Calculated properties

| compound | symmetry | system | functional | result | experimental value |
|---|---|---|---|---|---|
| ordered In0.5Ga0.5As (11-20) | P3m1, trigonal | 10.5-Å-thick slab | HSE03 | computed band gap 1.30 eV | In0.5Ga0.5As (alloy, F-43m): band gap 0.72 eV (polycrystal, 300 K, direct, n = 5e16 to 2.5e18 cm-3, photoconductivity) |
| TiO2 (010) | Pnma, orthorhombic | 5.6-Å-thick slab | DFT-PBE | ionisation energy 7.93 eV | TiO2 (phase not stated): ionisation energy 7.3 eV |